We ran DFT (r2SCAN) on Mn₆CN₂ (P3̄1m, trigonal) (remark: doubtful) and found that its atomic volume is 10.1 Å3/atom.
When Y₃La₅S₈ (R3̄m, rhombohedral) is calculated with hybrid DFT (HSE06) (remark: doubtful: it includes the strain energy of another functional's geometry), the formation enthalpy is -2.29 eV atom⁻¹.
We ran DFT (r2SCAN) on a Mo₄W₅Nb(110) slab (P4/mmm, tetragonal) (6.7 Å thick film) and found that its work function is 4.78 eV.
We ran DFT-LDA on silicon substituting for aluminum in Al₂CaSe₄ (Cccm, orthorhombic) (1 of 12 replaced) (remark: doubtful: it includes the strain energy of another functional's geometry) and found that its substitutional energy is 2.56 eV.
When the (100) surface of CuClI (P-1) (12.1 Å film) is calculated with PBEsol+DMFT, the largest persistent d-electron local moment in the paramagnet is 0.031 Bohr magnetons, the largest instantaneous d-shell moment m_inst is 0.335 Bohr magnetons and the quasiparticle mass enhancement is 1.003.
We ran DFT (r2SCAN) on MoTa₂HfC₄ (I4̄m2, tetragonal) and found that its cell parameter a is 4.481 angstrom and its lattice constant c is 8.940 angstrom.
When a film, in (010) orientation, of ordered InP₀.₄Sb₀.₆ (ca. 9 Å thick, in the ordered crystal's own setting) is calculated with DFT (r2SCAN), the work function is 4.64 eV.
We ran DFT (r2SCAN) on antimony substituting for manganese in MnPbNa₂Cl₆ (R3, rhombohedral) (1 of 4 replaced) and found that its cell parameter a is 6.939 angstrom, its lattice constant c is 19.02 angstrom, its average bond length at the dopant site (6 nearest neighbors) is 2.818 angstrom and its change in average atomic volume is 2.661 %.
We ran HSEsol on InNi₂TiZrSb (Fdd2, orthorhombic) (remark: doubtful) and found that its electron effective mass m* is 0.42 m_0.
When the (001) surface of Au12Ge (Im-3) (11.5 Å film) is calculated with hybrid DFT (HSE06) (remark: doubtful: it includes the strain energy of another functional's geometry), the surface energy is 0.86 J m-2.
We ran DFT (r2SCAN) on Al₅Ag₃ (P3m1, trigonal) and found that its cell parameter a is 2.910 angstrom and its lattice constant c is 35.82 angstrom.
We ran DFT (PBEsol) on tin substituting for thallium in TlY₃ (R3̄m, rhombohedral) (biaxial ε∥ = +0.75% on (111), doping level 1/9) and found that its substitutional energy is -0.94 eV.
When a neutral hydrogen-site vacancy in LiOH (P4/nmm, tetragonal) (24-atom simulation cell) is calculated with rVV10, the calculated energy gap between occupied and unoccupied states is 0.539 eV.
When Ga substituting for Si (3-fold site) in La2CuSi2 (C2/m) (1 in 12) is calculated with r²SCAN+SOC, the mean density of states in a window of roughly ±0.4 eV centred on EF is 0.601 states/eV per atom.
We ran r²SCAN+SOC on sulfur substituting for nitrogen (next to 2 Hf, 2 Nb and 2 Ti) in NbTi₂HfN₄ (Cmmm, orthorhombic) (1 of 16 replaced) and found that its mean density of states in a window of roughly ±0.4 eV centred on EF is 0.362 states/eV per atom.
We ran HSEsol on a neutral oxygen interstitial in Cu₂Rh₃Y (P6/mmm, hexagonal) (36-atom simulation cell) and found that its mean density of states in a window of roughly ±0.4 eV centred on EF is 0.652 states/eV per atom.
When PdLaGeN (P4/nmm, tetragonal) is calculated with PET-MAD-S 1.6 (machine-learned potential), the atomic volume is 17.4 Å3/atom.
When a GaAu₅Sc₆(010) slab (Cmmm, orthorhombic) (21.4 Å thick film) is calculated with HISS, the work function is 3.86 eV.
When a neutral N vacancy (next to 1 Hf and 5 Ti) in HfTi2N3 (P4/nmm) (48-atom cell) is calculated with DFT (r2SCAN), the mean density of states in a window of roughly ±0.4 eV centred on EF is 0.400 states/eV per atom.
When nickel substituting for gallium in hexagonal GaN (1 of 18 replaced) is calculated with DFT (PBEsol), the substitutional energy is 3.40 eV.
We ran DFT (r2SCAN) on the (010) surface of K2BF6 (Cm) (7.8 Å film) and found that its work function is 7.49 eV.
We ran HSE12s on an InV₂(100) slab (I4/mmm, tetragonal) (6.3 Å thick film) and found that its mean density of states in a window of roughly ±0.2 eV centred on EF is 0.630 states/eV per atom.
When Sc₂GeSe (P4/mmm, tetragonal) is calculated with hybrid DFT (HSE06), the mean density of states in a window of roughly ±0.4 eV centred on EF is 0.177 states/eV per atom.
When selenium substituting for tellurium in a sheet of WTe₂ (4.17% Se doping) is calculated with DFT-LDA, the calculated widest gap in the density of states around EF is 1.126 eV and the calculated energy gap between occupied and unoccupied states is 1.126 eV.
When a neutral cobalt-site vacancy in WCoCa₂O₆ (P2₁/c, monoclinic) (40-atom host supercell, chemical potentials taken from the elemental phases) is calculated with BEEF-vdW (remark: doubtful: it includes the strain energy of another functional's geometry), the formation energy E_f is 2.07 eV.
When a Ni₂Pt₃Co₃(010) slab (Immm, orthorhombic) (9.3 Å thick film) is calculated with DFT (r2SCAN), the work function is 4.97 eV.
When a neutral O interstitial in HFeO2 (P1) (32-atom cell) is calculated with optB88-vdW, the calculated widest gap in the density of states around EF is 0.385 eV and the calculated energy gap between occupied and unoccupied states is 0.385 eV.
We ran DFT (PBEsol) on ordered Hf₀.₃₇₅Zr₀.₆₂₅N (P3m1, trigonal) and found that its B0 is 270 GPa.
We ran DFT (r2SCAN) on a neutral barium-site vacancy in AgBaO₂ (P4/mmm, tetragonal) (32-atom host supercell, chemical potentials taken from the elemental phases) and found that its formation energy E_f is 8.14 eV.
When a film, in (110) orientation, of In₂Te (thickness t ≈ 12 Å) is calculated with rMS-RPBEl, the mean density of states in a window of roughly ±0.2 eV centred on EF is 0.343 states/eV per atom.
When RuGdO₄ (P2₁/c, monoclinic) is calculated with hybrid DFT (HSE06) (remark: not the ground state), the maximum local spin moment is 6.928 Bohr magnetons.
When bismuth substituting for tin in SnSr₂O₄ (Cmce, orthorhombic) (1 of 4 replaced) is calculated with hybrid DFT (HSE06), the substitutional energy is 3.42 eV.